DFT results

compound  space group  case  method  remark  result
FeGe2S5  C2221  element: Fe  r2SCAN+U+V  -  mean U by linear response in r2SCAN 6.31 eV; mean V to the ligands by linear response in r2SCAN 0.55 eV
orthorhombic Mg₃MnO₄  Pmn2₁, No. 31  -  r2SCAN+rVV10  -  bulk modulus 127 GPa
RbAg2As  I41/amd  -  HSEsol  -  calculated least direct gap 1.02 eV; density 4.79 g/cm³; energy above competing phases 137 meV/atom
monoclinic Pt₅CrO₁₂  P2/m, No. 10  -  r2SCAN meta-GGA  -  net moment 0.11 μB/atom
MgZn2-type ZrMn₂  -  -  BEEF-vdW  the magnetic order is undecided  net moment 0.48 μB/atom
orthorhombic KLa(CO₃)₂  Pmc2₁, No. 26  -  DFT (PBE)  -  density 3.48 g/cm³; energy above competing phases 9 meV/atom; cohesive energy 6.11 eV/atom
monoclinic NaAuO₂  C2/m, No. 12  -  r2SCANh  -  energy of formation -0.86 eV/atom
Rb2SnSi2O7  R-3m  -  DFT (PBE)  -  energy of formation -2.27 eV/atom
rhombohedral Al₃VO₆  R3̄, No. 148  -  r2SCAN+U  the magnetic order is undecided  largest atomic moment 1.47 μB; magnetisation 0.00 T
orthorhombic SrCu₂SiSe₄  Ama2, No. 40  -  HSE06 hybrid DFT  -  volume 23.6 Å³/atom
orthorhombic Ba₂Sc₄Ac₂O₁₁  Pmmm, No. 47  -  DFT (PBE)  -  density 6.34 g/cm³; cohesive energy 6.59 eV/atom
Fe5Co4Sn  R-3m  -  r2SCAN meta-GGA  -  largest atomic moment 3.12 μB; magnetisation 2.06 T; size of the spin polarisation at Fermi level 57 %; lead of parallel spins over the best other order 19 meV per magnetic atom